compound, case, method, remark, soft-mode frequency along a [cm-1], soft-mode frequency along b [cm-1], soft-mode frequency along c [cm-1], soft-mode share of the ionic permittivity along a, soft-mode share of the ionic permittivity along b, soft-mode share of the ionic permittivity along c
(110)-oriented TiO₂/SnO₂ superlattice in the rutile structure, "3 and 1 cation planes in turn, stress-free, space group P1, the ideal rutile cell's axes a ≤ b", LDA, "the same calculation in r2SCAN+rVV10 missed its lab check; the rutile cell can't hold a distortion that may lower it; the cell is polar, so this may be a frozen ferroelectric's response; undoped rutile TiO2 comes out much too soft", 41, 41, 41, 0.16, 0.18, 0.46
"(La, Al) co-substituted perovskite SrTiO₃ (1 La on Sr sites and 1 Al on Ti sites per 4 formula units)", "lowest arrangement found, (001) film clamped to the lattice of SrRuO3, space group P1, pseudocubic axes a ≤ b", LDA, "the same calculation in r2SCAN+rVV10 missed its lab check; for one orientation of the dopants; the cell is polar, so this may be a frozen ferroelectric's response; r2SCAN+rVV10 missed a lab check of how strain shifts anatase's soft mode; omits the quantum motion that keeps real SrTiO3 non-polar", 61, 37, 194, 0.19, 0.16, 0.12
rock-salt MgO with 1 Ca for Mg in 16 formula units, "stress-free, space group Im-3m, pseudocubic axes a ≤ b ≤ c", r2SCAN+rVV10, this method missed its lab check, 343, 343, 343, 0.34, 0.34, 0.34
(101)-oriented TiO₂/ZrO₂ superlattice in the rutile structure, "2 and 1 cation planes in turn, stress-free, space group P21/c, the ideal rutile cell's axes", LDA, the same calculation in r2SCAN+rVV10 missed its lab check; the rutile cell can't hold a distortion that may lower it; undoped rutile TiO2 comes out much too soft, 160, 63, 67, 0.78, 0.20, 0.44